PBEsol gives Pb2ZrTiO6 in Imm2 (+2.25% shear strain between [001] and [010]) a hole effective mass (harmonic mean over directions) of 0.551 m_0, a strain-induced change in total energy of 0.330 meV/atom and a σ_shear of 0.909 GPa. PBE+D3(BJ) predicts that monoclinic ordered Ge₀.₇₅Si₀.₂₅O₂ in P2/m, monoclinic has a hole effective mass (harmonic mean over directions) of 1.292 m_0.